Computed values

Crystal	Space group	Method	Second-order elastic constant C<sub>11</sub> [GPa]	Second-order elastic constant C<sub>12</sub> [GPa]	Second-order elastic constant C<sub>13</sub> [GPa]	Second-order elastic constant C<sub>22</sub> [GPa]	Second-order elastic constant C<sub>23</sub> [GPa]	Second-order elastic constant C<sub>33</sub> [GPa]
C<sub>5</sub>H<sub>8</sub>N<sub>4</sub>O<sub>6</sub>	P-1	r²SCAN+rVV10	24.1	20.1	20.2	35.9	23.6	42.2
Ta4Nb5Rh2	C2/m	r2SCAN meta-GGA	323	169	146	302	150	318